DFT results

NbRu2 in I4/mmm; PET-OMat-S (machine-learned potential); E_form -0.02 eV atom⁻¹
ordered Mg0.5Cd0.25Zn0.25Te0.25Se0.75 in Pmm2; GGA-PBEsol; E_form -0.82 eV atom⁻¹
Hf2NSe in P63/mmc; r²SCAN; E_form -1.46 eV atom⁻¹
ordered Si3Sn0.5Ge1.5C in Fmm2; MS-PBEl (remark: doubtful: it includes the strain energy of another functional's geometry); E_form 0.31 eV atom⁻¹
NaKO in R3m; GGA-PBEsol; E_form -1.11 eV atom⁻¹
Lu4Au3Li in P4/mmm; PET-OMat-S (machine-learned potential); E_form -0.66 eV atom⁻¹
ordered Sn0.5Ge0.5S in Pm; HSE (remark: doubtful: it includes the strain energy of another functional's geometry); E_form -0.28 eV atom⁻¹
Mn5Ge in P-3m1; revTPSS (remark: doubtful: it includes the strain energy of another functional's geometry); E_form 0.28 eV atom⁻¹
MnPd2PtO6 in Cmmm; OFR2; E_form -0.86 eV atom⁻¹
ordered CdSiP0.5SbAs0.5 in C2; r²SCAN; E_form -0.08 eV atom⁻¹
Ca2Sn3PbTe6 in C2; GGA-PBEsol (remark: doubtful: it relaxed to a cell whose proportions differ from the given one's by over 8%); E_form -0.74 eV atom⁻¹
ordered Zn0.6Cd0.4S0.4Te0.6 in Cm; GGA-PBEsol; E_form -0.50 eV atom⁻¹